DFT results

Formula; System; Theory; Remark; Result
ferroelectric orthorhombic HfO2; Ti atom occupying a Hf lattice site, charge -1, spin 1/2, about C1 symmetry, nucleus: Ti with 7 O at 2.03 to 2.39 Å, part of the defect and with the most spin; PBEsol on HSE06 geometries; "transition-metal guests' couplings missed their lab check; much of the isotropic part may be the PAW potential's error; the electron may be partly the host's own; the orbital term is left out, and may be large"; isotropic HFCC of titanium-47 34.3 MHz
anatase TiO2; Ni atom occupying a Ti lattice site, charge +1, spin 1/2, about Cs symmetry, nucleus: Ti with 6 O at 1.93 to 1.98 Å, 5.55 Å from the atom with the most spin; DD-PBE0 on HSE06 geometries; "hardly checked against measurements for such a metal; a lower, rearranged state exists"; "isotropic HFCC of titanium-47 0.53 MHz; ⁴⁷Ti anisotropic hyperfine coupling b (A∥ = a + 2b) 0.11 MHz"